Relaxed structures from a DFT study of As on In's site at the P core of the 30° Shockley partial in InP (F-43m)

They can include metastable forms and reference structures, such as a clean host or a free molecule. Learned potentials proposed many of the starting structures, and made any amorphous part.

The defect in the dipole's cell (AsIn287P288, charge -2), relaxed in r2SCAN:
576
Lattice="22.3452 -20.4671 0.9988 21.172 20.4671 -0.9253 0 0 16.707" pbc="T T T"
P 13.005 9.781 -0.403
In 27.552 7.227 -0.26
P 27.518 9.78 -0.262
In 15.432 10.625 -0.275
In 29.911 10.664 -0.346
P 15.466 13.189 -0.251
P 17.897 6.387 -0.228
P 25.146 6.374 -0.199
In 20.314 7.226 -0.194
P 20.288 9.781 -0.21
In 22.702 10.632 -0.207
P 22.706 13.184 -0.169
In 17.892 14.04 -0.175
In 25.115 14.05 -0.206
P 17.966 16.597 -0.081
P 25.141 16.591 -0.13
In 20.395 17.465 -0.061
In 15.826 0.436 0.016
In 22.936 0.411 0.02
P 13.496 -0.459 0.078
In 27.995 -2.985 0.233
In 13.507 -3.004 0.257
P 30.528 -7.247 0.396
P 32.973 -3.75 0.367
In 11.165 -6.504 0.479
In 32.946 -6.333 0.485
P 11.189 -3.999 0.49
P 8.738 -7.27 0.616
In 6.337 -2.892 0.682
In 35.415 -2.932 0.847
In 4.219 0.349 0.948
P 6.569 -0.43 1.102
P 42.952 -0.444 1.096
In 40.565 0.421 1.164
P 35.616 -0.399 1.277
P 4.404 2.923 1.26
In 6.896 3.576 1.411
P 9.746 -0.449 1.462
In 35.926 3.887 1.515
P 6.95 6.22 1.493
P 35.969 6.438 1.553
In 9.349 7.157 1.629
P 11.876 2.898 1.75
P 33.52 3.125 1.685
In 31.147 7.297 1.698
P 31.13 9.841 1.725
In 11.789 10.654 1.667
In 14.269 3.806 1.849
P 14.243 6.373 1.766
P 28.765 6.388 1.822
P 16.656 9.783 1.823
In 26.32 10.648 1.832
In 28.827 3.829 1.884
P 21.529 6.378 1.901
In 16.663 7.222 1.85
In 23.94 7.23 1.889
P 23.912 9.786 1.878
In 19.076 10.633 1.877
P 19.098 13.191 1.916
P 26.321 13.2 1.867
In 21.515 14.05 1.928
P 31.262 -0.458 1.973
P 19.184 2.977 1.952
P 26.429 2.968 1.953
In 21.594 3.822 1.966
P 21.577 16.605 2.022
In 23.996 17.481 1.988
P 24.175 -0.446 2.105
In 12.084 0.319 2.057
In 19.33 0.425 2.125
In 26.574 0.413 2.067
P 16.932 -0.421 2.168
P 19.53 -17.485 2.297
In 21.943 -16.628 2.254
P 22.008 -14.066 2.338
In 24.429 -13.222 2.348
P 19.581 -7.238 2.349
In 21.993 -6.395 2.337
P 21.926 -3.84 2.256
In 17.076 -2.974 2.283
In 24.339 -2.998 2.267
In 33.506 0.658 2.328
In 17.201 -13.191 2.395
P 24.448 -10.659 2.376
P 17.201 -10.637 2.418
In 19.61 -9.793 2.373
In 26.876 -9.83 2.429
P 26.859 -7.265 2.388
In 14.739 -6.379 2.431
P 14.684 -3.828 2.378
P 29.232 -3.847 2.354
In 31.651 -2.957 2.39
In 9.911 -2.848 2.405
In 29.279 -6.407 2.462
P 31.725 -10.72 2.57
In 12.37 -9.795 2.557
P 12.347 -7.249 2.594
P 34.161 -7.232 2.6
In 7.545 -6.374 2.708
P 7.566 -3.841 2.715
In 36.596 -6.406 2.825
P 36.658 -3.844 2.916
In 39.108 -3.011 3.014
P 2.983 -0.429 3.059
In 0.604 0.43 3.144
P 39.369 -0.461 3.236
In 36.98 0.371 3.347
P 8.171 2.777 3.608
P 37.099 2.957 3.567
P 10.587 6.297 3.743
In 34.774 7.277 3.657
In 10.598 3.704 3.801
In 32.38 3.988 3.8
P 32.345 6.516 3.788
In 12.999 7.202 3.835
P 13.008 9.781 3.775
In 29.927 10.683 3.822
P 17.892 6.376 3.95
In 27.559 7.246 3.911
P 27.528 9.8 3.911
In 15.432 10.634 3.9
P 15.459 13.199 3.926
P 15.522 2.975 3.971
P 30.036 2.966 3.958
In 17.945 3.815 4.024
In 25.218 3.824 4.033
P 25.155 6.381 3.974
In 20.309 7.226 3.983
P 20.296 9.786 3.966
In 22.711 10.648 3.968
P 22.733 13.208 4.005
In 17.886 14.043 4.005
In 25.146 14.088 3.965
P 25.23 16.651 4.045
In 30.122 0.386 4.101
As 8.656 0.564 4.126
P 22.817 2.969 4.06
P 17.95 16.601 4.108
In 20.376 17.469 4.117
P 27.732 -0.456 4.192
P 20.578 -0.438 4.196
In 15.612 0.423 4.209
In 22.97 0.416 4.182
P 23.137 -17.476 4.341
In 25.568 -16.622 4.328
In 20.71 -2.99 4.337
P 13.18 -0.42 4.299
In 18.32 -16.631 4.394
P 25.636 -14.061 4.439
In 20.802 -13.214 4.431
P 23.209 -7.249 4.433
In 18.371 -6.391 4.438
P 25.565 -3.856 4.374
P 18.31 -3.838 4.361
In 13.433 -2.964 4.446
In 27.983 -3 4.416
P 18.391 -14.067 4.469
In 28.077 -13.251 4.509
P 20.815 -10.652 4.46
P 28.099 -10.677 4.527
In 15.999 -9.791 4.515
In 23.231 -9.808 4.459
P 15.97 -7.241 4.498
In 25.63 -6.414 4.463
P 32.989 -3.735 4.539
P 13.6 -10.649 4.608
In 30.522 -9.814 4.633
P 30.534 -7.235 4.569
In 11.095 -6.293 4.638
P 11.005 -3.709 4.615
In 32.953 -6.321 4.658
P 8.73 -7.237 4.784
In 6.484 -2.91 4.828
In 35.457 -2.973 5.016
P 6.706 -0.321 5.118
In 4.259 0.494 5.09
In 33.592 0.653 5.126
P 42.893 -0.438 5.284
In 40.504 0.426 5.367
P 4.451 3.034 5.429
P 35.837 -0.473 5.48
In 6.911 3.843 5.575
P 6.936 6.401 5.63
In 35.953 3.895 5.671
P 35.979 6.443 5.731
In 9.376 7.202 5.801
In 11.798 10.672 5.842
P 33.565 3.104 5.857
P 14.238 6.366 5.949
In 31.141 7.306 5.893
P 31.128 9.847 5.9
P 11.861 2.91 5.957
In 14.282 3.797 6.046
In 28.815 3.833 6.024
P 28.759 6.392 5.993
In 16.66 7.219 6.025
P 16.656 9.782 5.995
In 26.317 10.639 6.007
P 26.306 13.191 6.047
P 19.191 2.975 6.123
P 26.42 2.968 6.125
In 21.601 3.82 6.14
P 21.531 6.377 6.075
In 23.941 7.227 6.061
P 23.909 9.783 6.053
In 19.078 10.632 6.051
P 19.104 13.191 6.086
In 21.522 14.055 6.097
In 24.007 17.497 6.135
P 31.469 -0.385 6.176
P 21.589 16.613 6.184
P 24.15 -0.451 6.293
P 16.953 -0.434 6.251
In 19.346 0.422 6.254
In 26.538 0.413 6.266
In 21.93 -16.621 6.431
P 21.924 -3.843 6.438
In 17.083 -2.985 6.432
In 24.336 -3.002 6.447
P 19.515 -17.481 6.474
P 22.005 -14.06 6.516
In 24.425 -13.21 6.526
P 19.582 -7.239 6.531
In 21.993 -6.398 6.517
P 14.694 -3.852 6.496
P 29.259 -3.822 6.527
In 12.003 0.398 6.475
In 17.21 -13.189 6.569
P 17.205 -10.635 6.599
P 24.449 -10.648 6.552
In 19.613 -9.794 6.552
In 26.877 -9.816 6.604
P 26.869 -7.25 6.563
In 14.748 -6.402 6.583
In 29.292 -6.387 6.636
In 31.681 -2.911 6.566
P 31.734 -10.686 6.745
In 12.372 -9.803 6.683
P 12.347 -7.257 6.66
P 34.163 -7.219 6.776
In 7.529 -6.402 6.886
In 9.923 -3.06 6.876
In 36.598 -6.403 7.014
P 7.515 -3.856 6.957
P 36.648 -3.844 7.123
In 39.09 -2.994 7.201
P 3.027 -0.406 7.176
In 0.625 0.432 7.277
In 7.645 0.467 7.331
P 39.309 -0.441 7.454
In 36.919 0.454 7.599
P 8.094 2.974 7.681
P 9.902 -0.604 7.767
P 37.099 3.009 7.757
In 34.763 7.283 7.829
In 32.364 3.905 7.947
P 10.581 6.323 7.924
In 10.567 3.736 7.973
P 32.353 6.458 7.952
In 12.999 7.214 8.015
P 13.01 9.791 7.951
In 29.909 10.659 7.998
P 15.564 2.972 8.149
P 29.999 2.999 8.123
P 17.899 6.387 8.125
In 27.552 7.224 8.09
P 20.289 9.783 8.143
P 27.516 9.779 8.087
In 15.438 10.631 8.077
In 22.703 10.634 8.145
P 15.47 13.193 8.102
In 25.112 14.048 8.146
In 30.176 0.451 8.205
P 22.815 2.964 8.239
In 17.97 3.832 8.198
In 25.219 3.818 8.213
P 25.146 6.374 8.152
In 20.316 7.227 8.158
P 22.704 13.189 8.185
In 17.896 14.044 8.177
P 25.133 16.6 8.226
P 27.783 -0.44 8.338
P 17.969 16.601 8.27
In 20.397 17.471 8.289
P 13.486 -0.476 8.406
P 20.537 -0.436 8.375
In 15.828 0.428 8.358
In 22.939 0.409 8.368
P 23.138 -17.474 8.51
In 25.562 -16.609 8.518
P 18.292 -3.834 8.534
P 25.577 -3.847 8.549
In 20.697 -2.989 8.512
In 18.332 -16.619 8.58
P 18.395 -14.058 8.65
P 25.633 -14.05 8.619
In 20.805 -13.208 8.613
P 20.82 -10.648 8.638
In 23.236 -9.804 8.641
P 23.216 -7.245 8.611
In 18.361 -6.39 8.614
In 25.637 -6.405 8.64
In 13.537 -3.024 8.611
In 27.996 -2.985 8.585
In 28.064 -13.218 8.711
P 28.093 -10.652 8.712
In 15.986 -9.794 8.691
P 15.955 -7.24 8.674
P 30.531 -7.229 8.748
P 32.975 -3.742 8.719
P 13.575 -10.63 8.776
In 30.522 -9.805 8.813
In 11.176 -6.554 8.809
In 32.951 -6.323 8.837
P 11.217 -4.043 8.803
P 8.735 -7.27 8.951
In 6.357 -2.998 9.084
In 35.417 -2.927 9.198
P 6.392 -0.451 9.335
P 42.958 -0.438 9.448
In 4.067 0.466 9.359
In 40.567 0.424 9.515
P 35.616 -0.394 9.628
P 4.408 3.006 9.618
In 6.864 3.834 9.737
P 6.923 6.395 9.819
In 35.925 3.89 9.867
P 35.968 6.441 9.905
P 9.971 -0.65 10.018
P 33.52 3.128 10.038
In 9.364 7.203 9.987
In 31.145 7.291 10.047
In 11.797 10.671 10.021
P 11.898 2.916 10.091
P 14.248 6.38 10.121
P 31.129 9.834 10.069
In 14.304 3.817 10.204
In 28.826 3.825 10.236
P 28.763 6.385 10.173
In 16.67 7.225 10.204
In 23.939 7.224 10.241
P 16.656 9.785 10.176
P 23.906 9.779 10.23
In 19.076 10.632 10.231
In 26.315 10.63 10.184
P 26.308 13.181 10.218
P 31.261 -0.456 10.327
P 19.191 2.974 10.306
P 26.427 2.966 10.306
In 21.6 3.82 10.319
P 21.528 6.375 10.253
P 19.094 13.19 10.269
In 21.511 14.046 10.284
In 23.982 17.471 10.345
In 12.254 0.389 10.446
In 26.573 0.411 10.419
P 21.566 16.602 10.376
P 16.953 -0.432 10.5
P 24.175 -0.449 10.456
In 19.346 0.422 10.467
In 21.939 -16.622 10.611
P 21.926 -3.841 10.608
In 17.099 -2.984 10.63
In 24.34 -3.002 10.621
P 19.528 -17.482 10.652
P 22.007 -14.061 10.696
In 17.202 -13.192 10.748
In 24.426 -13.214 10.715
P 24.446 -10.652 10.736
In 19.611 -9.794 10.727
P 26.857 -7.252 10.747
P 19.582 -7.238 10.702
In 21.994 -6.397 10.691
P 14.711 -3.854 10.719
P 29.232 -3.842 10.709
In 31.652 -2.953 10.745
In 33.506 0.662 10.681
P 17.201 -10.637 10.771
In 26.869 -9.812 10.794
In 14.753 -6.406 10.776
In 29.28 -6.401 10.818
In 9.97 -3.118 10.81
P 31.73 -10.685 10.924
In 12.378 -9.826 10.899
P 12.363 -7.284 10.925
P 34.165 -7.219 10.953
In 7.541 -6.438 11.062
P 7.564 -3.897 11.115
In 36.6 -6.399 11.178
In 7.837 0.407 11.247
P 36.658 -3.839 11.268
In 39.107 -3.008 11.365
P 2.951 -0.438 11.45
In 0.574 0.432 11.518
P 39.366 -0.458 11.585
In 36.977 0.375 11.698
P 8.145 2.919 11.793
P 37.095 2.96 11.921
In 34.773 7.275 12.013
In 10.604 3.714 12.13
P 10.588 6.305 12.091
P 32.343 6.517 12.141
P 13.007 9.785 12.128
In 32.378 3.989 12.154
In 13.002 7.207 12.193
In 29.927 10.657 12.175
P 15.537 2.97 12.326
P 30.035 2.966 12.312
P 17.892 6.375 12.304
P 25.153 6.376 12.327
In 20.309 7.221 12.337
In 27.557 7.237 12.264
P 20.289 9.779 12.32
P 27.525 9.789 12.264
In 15.431 10.634 12.255
In 22.704 10.633 12.324
P 15.455 13.199 12.28
In 25.13 14.05 12.324
P 22.817 2.967 12.415
In 17.956 3.816 12.379
In 25.218 3.82 12.387
P 22.716 13.19 12.361
In 17.882 14.041 12.36
P 25.19 16.603 12.399
P 27.73 -0.456 12.547
P 20.58 -0.439 12.549
In 22.972 0.414 12.535
In 30.12 0.386 12.455
P 17.941 16.598 12.46
In 20.364 17.463 12.473
P 13.274 -0.45 12.645
In 15.685 0.419 12.56
P 23.128 -17.476 12.699
In 18.317 -16.628 12.749
In 25.559 -16.625 12.719
P 25.563 -3.856 12.733
P 18.314 -3.84 12.718
In 20.714 -2.991 12.691
P 18.389 -14.064 12.825
P 25.632 -14.063 12.807
In 20.801 -13.212 12.791
P 20.813 -10.65 12.817
In 23.231 -9.808 12.823
P 23.207 -7.248 12.792
In 18.372 -6.393 12.793
In 25.63 -6.415 12.828
In 13.484 -3 12.793
In 27.981 -3 12.772
In 28.061 -13.224 12.905
P 28.094 -10.657 12.894
In 15.998 -9.795 12.871
P 15.97 -7.246 12.856
P 30.534 -7.229 12.926
P 32.989 -3.732 12.894
P 13.597 -10.65 12.968
In 30.522 -9.806 12.996
In 11.128 -6.389 12.995
In 32.953 -6.318 13.013
P 11.085 -3.822 12.988
P 8.737 -7.267 13.14
In 6.441 -3.007 13.252
In 35.457 -2.971 13.37
P 6.707 -0.458 13.393
In 4.285 0.401 13.491
In 33.591 0.653 13.479
P 42.87 -0.445 13.647
In 40.488 0.426 13.723
P 35.836 -0.472 13.832
P 4.451 2.962 13.782
In 6.904 3.769 13.896
In 35.951 3.897 14.027
P 6.94 6.345 13.981
P 35.976 6.446 14.089
P 33.563 3.105 14.211
In 9.369 7.182 14.159
In 11.793 10.664 14.197
P 11.859 2.887 14.285
P 14.235 6.361 14.302
P 28.758 6.391 14.349
In 31.14 7.303 14.25
P 16.651 9.778 14.35
P 31.128 9.843 14.261
In 14.272 3.791 14.389
In 28.814 3.832 14.38
P 21.53 6.374 14.43
In 16.657 7.216 14.38
In 23.94 7.221 14.416
P 23.905 9.774 14.408
In 19.072 10.625 14.406
In 26.314 10.626 14.363
P 19.095 13.183 14.441
P 26.303 13.172 14.403
P 31.468 -0.386 14.53
P 19.192 2.975 14.482
P 26.419 2.968 14.481
In 21.601 3.819 14.495
In 21.512 14.042 14.456
P 21.57 16.597 14.537
In 23.987 17.468 14.501
P 16.973 -0.433 14.623
In 19.361 0.423 14.614
In 26.535 0.413 14.621
P 24.146 -0.449 14.651
P 19.51 -17.481 14.829
In 21.925 -16.622 14.793
P 21.921 -3.84 14.797
In 17.091 -2.985 14.794
In 24.334 -3 14.804
In 12.086 0.359 14.791
P 22.005 -14.061 14.874
In 17.206 -13.186 14.926
In 24.429 -13.218 14.899
P 24.451 -10.655 14.914
In 19.609 -9.792 14.909
P 26.87 -7.261 14.928
P 19.577 -7.236 14.889
In 14.75 -6.403 14.944
In 21.989 -6.396 14.874
P 14.705 -3.854 14.869
P 29.258 -3.824 14.883
In 31.68 -2.912 14.921
P 17.2 -10.633 14.958
In 26.881 -9.831 14.986
In 29.29 -6.39 14.996
P 31.73 -10.701 15.099
In 12.373 -9.81 15.053
P 12.354 -7.267 15.052
P 34.16 -7.225 15.13
In 7.532 -6.438 15.25
In 9.947 -3.106 15.187
P 7.54 -3.911 15.334
In 36.594 -6.406 15.369
P 36.645 -3.848 15.477
P 2.991 -0.445 15.535
In 39.086 -2.996 15.557
In 0.616 0.427 15.635
In 7.662 0.332 15.674
P 39.302 -0.444 15.812
P 9.995 -0.659 15.889
In 36.915 0.452 15.955
P 8.114 2.881 15.979
P 37.097 3.008 16.111
In 34.761 7.288 16.19
In 10.564 3.695 16.325
In 32.364 3.906 16.303
P 10.578 6.293 16.271
P 32.353 6.459 16.31
In 12.989 7.202 16.369
P 15.551 2.978 16.502
P 29.999 2.999 16.478
In 30.176 0.451 16.56
P 22.814 2.966 16.596
In 17.958 3.833 16.552
In 25.218 3.819 16.568
P 20.534 -0.432 16.742
P 27.783 -0.439 16.693
P 23.14 -17.482 16.861
In 25.582 -16.654 16.882
In 18.33 -16.62 16.935
P 18.287 -3.829 16.902
P 25.576 -3.846 16.904
In 20.693 -2.985 16.871
P 18.392 -14.059 17.004
P 25.646 -14.087 16.975
In 20.803 -13.209 16.967
P 20.818 -10.649 16.992
In 23.233 -9.804 16.995
P 15.949 -7.232 17.042
P 23.215 -7.245 16.964
In 18.355 -6.385 16.974
In 25.635 -6.405 16.996
In 28.098 -13.31 17.102
P 28.104 -10.72 17.077
P 13.573 -10.624 17.149
In 15.982 -9.786 17.052
In 30.517 -9.827 17.171
